| crystal | space group | system | theory | mean radial displacement of the defect's first coordination shell (positive outward) [angstrom] | maximum host-atom displacement [angstrom] |
|---|---|---|---|---|---|
| Al5BN4P2 | P3m1 | neutral Al-on-P antisite defect (3-fold site), supercell of 36 atoms | DFT-LDA | 0.097 | 0.226 |
| ZnLi | P4/mmm | neutral Li vacancy, supercell of 32 atoms | GGA-PBEsol | -0.218 | 0.218 |
| fluorite-type Al2Cu | Fm-3m | neutral Al vacancy, 48-atom cell | r2SCAN meta-GGA | 0.001 | 0.026 |
| Ti3Co3GeSi2 | P31m | neutral Ti vacancy, 27-atom cell | r2SCAN meta-GGA | -0.094 | 0.388 |
| Al2GaAs3 | P3m1 | neutral As vacancy (next to 3 Al and 1 Ga), supercell of 24 atoms | r2SCAN meta-GGA | -0.159 | 0.575 |
| ordered Ti0.25Zr0.75S0.25Se1.75 | P3m1 | neutral Se vacancy (site 1 of 7), supercell of 36 atoms | PBE+D3(BJ) | 0.253 | 0.277 |
| hexagonal zinc telluride | P63mc | neutral Zn-on-Te antisite defect, supercell of 36 atoms | GGA-PBEsol | -0.086 | 0.105 |
| ordered Hf0.5Zr0.5S1.5Te0.5 | P3m1 | neutral S vacancy (site 2 of 3), supercell of 24 atoms | PBE+D3(BJ) | 0.028 | 0.044 |
| PbSi2C3 | P63mc | neutral C-on-Si antisite (site 2 of 2), 36-atom cell | GGA-PBEsol | -0.224 | 0.280 |
| ZrSi2 (zirconium disilicide) | Fddd | neutral Zr vacancy, supercell of 36 atoms | GGA-PBE | -0.022 | 0.150 |
| RuCoAl2 | P4/mmm | neutral Co vacancy, 32-atom cell | GGA-PBEsol | -0.024 | 0.035 |
| Si2GeN4 | P1 | neutral N vacancy (site 8 of 16), supercell of 28 atoms | r2SCAN meta-GGA | -0.080 | 0.412 |